oxygen-vacancy–fluorine complex near the amorphous SiO2/amorphous InGaZnO4 interface (model no. 2), z = 1.7 Å into amorphous SiO2, with z = 0 at interface 1
functional: HSE
remark: one site in one model; a nearby site is lower; a lower state of another sort isn't counted; not checked against measurements
energy gain on capture of a free F atom (positive if bound), Fermi level at the a-InGaZnO4 conduction band minimum: 5.77 eV

V_O–F complex near the a-Al2O3/a-InGaZnO4 interface, z = 6.4 Å into amorphous InGaZnO4, with z = 0 at interface 1
functional: HSE
remark: one site in one model; not checked against measurements
dissociation energy for release of a free F atom, defect charge q = +1 in both initial and final states: 5.02 eV